DFT results

Compound	Symmetry	System	Method	Remark	Result
Ca+Ti co-substituted rocksalt AlN (cation-site fractions: 8.33% Ca, 8.33% Ti)	-	zero external stress, random alloy modelled by one Al40Ca4Ti4N48 SQS	DFT (LDA)	not checked against measurements	a-axis lattice constant 4.104 angstrom
elementary step SiF3N(CH3)2* → N(CH3)2* + SiF3* on CoSi(100) with mixed Co/Si termination	-	-	RPBE//rev-vdW-DF2	not checked against measurements	energy of reaction with all species adsorbed separately -0.72 eV
SiFCH3(ads) → CH3(ads) + SiF(ads) on Ir(111)	-	-	harmonic transition-state theory on r2SCAN+rVV10//rev-vdW-DF2	the same calculation in rev-vdW-DF2 missed its lab check on barriers	log10 of the forward rate constant in s⁻¹ at 200 °C 9.0; log10 of the forward rate constant in s⁻¹ at 300 °C 9.5; log10 of the forward rate constant in s⁻¹ at 400 °C 9.9; log10 of the reverse rate coefficient in s⁻¹ per surface site at 300 °C, for unit coverages of the reacting species 7.2
diamond cubic Si	Fd-3m	B on Si's site next to interstitial Cr, charge 0, spin 5/2, about C3v symmetry, nucleus: Si with 4 Si at 2.35 to 2.36 Å, 4.61 Å from the atom with the most spin, mean of 3 alike	DD-PBE0 on HSE06 geometries	the isotropic part lacks core polarization	²⁹Si a_iso -3.79 MHz; A_dip(²⁹Si) (A∥ = A_iso + 2A_dip) -0.22 MHz